DFT results

Calculations on the recoil ejection of H from the surface of H/Si(100)-(2×1) (1 H per dimer atom) + HF (3.4 nm⁻²) (H recoil perpendicular to and away from the surface, site 1.92 Å below the outermost atom, 1 H–Si surface bond, cell area 1.18 nm², 0 K) with DFT (r2SCAN) (remark: on a coarse k-mesh that may miss the band edges) yield a theoretical pre-recoil slab bandgap of 1.89 eV.